Calculated properties

At the r²SCAN level, PdAuF₄ (space group C2/c, #15) shows a Pd–F nearest-neighbor distance of 2.00 angstrom and an Au–F nearest-neighbor distance of 2.01 angstrom.
According to r²SCAN, Sr2Pd3Ga4Al (space group P-4m2) has a Pd–Ga nearest-neighbor distance of 2.55 angstrom, a Ga–Al nearest-neighbor distance of 2.60 angstrom and a Sr–Ga nearest-neighbor distance of 3.30 angstrom.
At the r²SCAN level, YbRh(CO₃)₂ (space group P-1, #2) shows a C–O nearest-neighbor distance of 1.27 angstrom, a Rh–O nearest-neighbor distance of 2.20 angstrom and an Yb–O nearest-neighbor distance of 2.29 angstrom.
At the r²SCAN level, La₄RhSn₈ (space group Pmm2, #25) shows a Rh–Sn nearest-neighbor distance of 2.59 angstrom, a distance between nearest tin atoms of 2.91 angstrom and a La–Sn nearest-neighbor distance of 3.31 angstrom.
At the r²SCAN level, CaCuF₆ (space group R-3m, #166) shows a Cu–F nearest-neighbor distance of 1.82 angstrom and a Ca–F nearest-neighbor distance of 2.50 angstrom.
At the r²SCAN level, Ca4Pd3Pt (space group P4/mmm) shows a Ca–Pd nearest-neighbor distance of 3.01 angstrom and a Ca–Pt nearest-neighbor distance of 3.01 angstrom.
According to r2SCAN+rVV10, ZnF₂ (space group Cmce, #64) has a Zn–F nearest-neighbor distance of 2.03 angstrom.
According to r²SCAN, ZrCu₂Al₂ (space group P4/nmm, #129) has a Cu–Al nearest-neighbor distance of 2.28 angstrom and a Zr–Cu nearest-neighbor distance of 3.00 angstrom.
According to r2SCAN+rVV10, CsCdScSe₃ (space group P2₁/m, #11) has a Cd–Se nearest-neighbor distance of 2.57 angstrom, a Sc–Se nearest-neighbor distance of 2.61 angstrom and a Cs–Se nearest-neighbor distance of 3.55 angstrom.
At the r²SCAN level, Rh3Pt2Cu (space group C2/m) shows a distance between nearest rhodium atoms of 2.66 angstrom and a Pt–Cu nearest-neighbor distance of 2.67 angstrom.
According to r²SCAN, Ti5Ir6Cu (space group Immm) has a Ti–Ir nearest-neighbor distance of 2.60 angstrom and an Ir–Cu nearest-neighbor distance of 2.74 angstrom.
According to r²SCAN, Hf₈C₄ON₃ (space group R-3m, #166) has a Hf–C nearest-neighbor distance of 2.23 angstrom, a Hf–N nearest-neighbor distance of 2.31 angstrom and a Hf–O nearest-neighbor distance of 2.36 angstrom.
At the r2SCAN+U level, burnsite (KCu₇CdO₂(SeO₃)₂Cl₉) shows an O–Se nearest-neighbor distance of 1.70 angstrom, a Cu–O nearest-neighbor distance of 1.90 angstrom, a Cu–Cl nearest-neighbor distance of 2.43 angstrom, a Cd–Cl nearest-neighbor distance of 2.63 angstrom and a K–Cl nearest-neighbor distance of 3.16 angstrom.
At the r²SCAN level, Y₂Zn₄GaAl₃ (space group P-4m2, #115) shows a Zn–Al nearest-neighbor distance of 2.42 angstrom, a Zn–Ga nearest-neighbor distance of 2.55 angstrom and an Y–Zn nearest-neighbor distance of 3.14 angstrom.
At the r2SCAN+U+rVV10 level, AgCuBr3 (space group C2/c) shows a Cu–Br nearest-neighbor distance of 2.36 angstrom and an Ag–Br nearest-neighbor distance of 2.60 angstrom.
According to r²SCAN, Mn₂CuZn₆ (space group P6/mmm, #191) has a distance between nearest zinc atoms of 2.42 angstrom, a distance between nearest copper atoms of 2.70 angstrom and a distance between nearest manganese atoms of 2.70 angstrom.
At the r²SCAN level, Pd₆PtIn₂ (space group Fmmm, #69) shows a distance between nearest palladium atoms of 2.69 angstrom, a Pd–In nearest-neighbor distance of 2.72 angstrom and a Pd–Pt nearest-neighbor distance of 2.80 angstrom.
At the r²SCAN level, KCu₃F₉ (space group Amm2, #38) shows a Cu–F nearest-neighbor distance of 1.88 angstrom and a K–F nearest-neighbor distance of 2.85 angstrom.
At the r²SCAN level, Ba2Co2P2N (space group C2/m) shows a Co–N nearest-neighbor distance of 1.79 angstrom, a Co–P nearest-neighbor distance of 2.23 angstrom and a Ba–N nearest-neighbor distance of 2.84 angstrom.
At the r²SCAN level, Hf₂ZrAu (space group P4/mmm, #123) shows a Hf–Au nearest-neighbor distance of 2.96 angstrom and a Hf–Zr nearest-neighbor distance of 3.14 angstrom.
According to r2SCAN+U, MnVO₄ (space group Pc, #7) has a V–O nearest-neighbor distance of 1.72 angstrom and a Mn–O nearest-neighbor distance of 1.89 angstrom.
According to r²SCAN, SrPd₂Sn₂ (space group P2₁/m, #11) has a Pd–Sn nearest-neighbor distance of 2.66 angstrom and a Sr–Pd nearest-neighbor distance of 3.37 angstrom.
According to r²SCAN, Mn₄Co₈Ga₃As (space group R-3m, #166) has a Mn–Co nearest-neighbor distance of 2.41 angstrom, a Co–As nearest-neighbor distance of 2.42 angstrom and a Co–Ga nearest-neighbor distance of 2.45 angstrom.
According to r²SCAN, WNi₉Ga₂ (space group P4/mmm, #123) has a Ni–Ga nearest-neighbor distance of 2.47 angstrom, a distance between nearest nickel atoms of 2.50 angstrom and a W–Ni nearest-neighbor distance of 2.50 angstrom.
According to r2SCAN+rVV10, C₃H₁₆Cd₂N₂O₁₄S₃ (space group P-1, #2) has a H–O nearest-neighbor distance of 0.97 angstrom, a N–H nearest-neighbor distance of 1.02 angstrom, a H–C nearest-neighbor distance of 1.09 angstrom, a S–O nearest-neighbor distance of 1.47 angstrom and a Cd–O nearest-neighbor distance of 2.22 angstrom.
At the r2SCAN+rVV10 level, (C₈H₆O₄)(C₄H₄N₂) (space group P-1, #2) shows a H–O nearest-neighbor distance of 1.02 angstrom, a C–H nearest-neighbor distance of 1.08 angstrom, a C–O nearest-neighbor distance of 1.22 angstrom, a C–N nearest-neighbor distance of 1.33 angstrom and a distance between nearest carbon atoms of 1.38 angstrom.
According to r2SCAN+rVV10, KLiPb₂Br₆ (space group R3, #146) has a Li–Br nearest-neighbor distance of 2.79 angstrom, a Pb–Br nearest-neighbor distance of 2.98 angstrom and a K–Br nearest-neighbor distance of 3.13 angstrom.
According to r²SCAN, Sc₂MnRu₃ (space group P6₃/mmc, #194) has a distance between nearest ruthenium atoms of 2.52 angstrom, a Mn–Ru nearest-neighbor distance of 2.57 angstrom and a distance between nearest scandium atoms of 2.98 angstrom.
At the r²SCAN level, RbPN₂ (space group C2/c, #15) shows a P–N nearest-neighbor distance of 1.66 angstrom and a Rb–N nearest-neighbor distance of 3.14 angstrom.
According to r²SCAN, Ta₂CoIr₅ (space group Amm2, #38) has a distance between nearest iridium atoms of 2.67 angstrom, a Co–Ir nearest-neighbor distance of 2.69 angstrom and a Ta–Ir nearest-neighbor distance of 2.70 angstrom.
At the r²SCAN level, YIrInGa₄ (space group P4/mmm, #123) shows an Ir–Ga nearest-neighbor distance of 2.56 angstrom, an In–Ga nearest-neighbor distance of 3.05 angstrom and an Y–Ga nearest-neighbor distance of 3.05 angstrom.
At the r²SCAN level, Zn₃(AsO₄)₂ (space group P2₁/c, #14) shows an As–O nearest-neighbor distance of 1.67 angstrom and a Zn–O nearest-neighbor distance of 1.95 angstrom.